DFT results

At the r2SCAN meta-GGA level, Ti$_{2}$FeF$_{9}$ (P$\bar{3}$m1) shows a net moment of 0.42 μB/atom.

At the PBEsol+U level, Sr$_{2}$CuF$_{6}$ (Cmce) shows a net moment of 0.11 μB/atom.

At the DFT (PBEsol) level, CrNi$_{5}$Cu$_{2}$ (I4/mmm) shows a net moment of 0.15 μB/atom.

At the BEEF-vdW level, TiCo (Pm-3m) (+2% biaxial strain in the (110) plane) shows a net moment of 0.45 μB/atom.

According to r2SCAN meta-GGA, MnFeZrGe2 (#119) has a net moment of 1.01 μB/atom.

According to HSE06 hybrid DFT, SnB$_{2}$MoO$_{6}$ (R$\bar{3}$) has a net moment of 0.20 μB/atom.

According to DFT-LDA, MnRuRhGe (F-43m) has a net moment of 1.00 μB/atom.

According to LAK, Os$_{2}$Fe$_{4}$GaSn (Amm2) (-2.4% biaxial strain parallel to (010)) has a net moment of 1.61 μB/atom.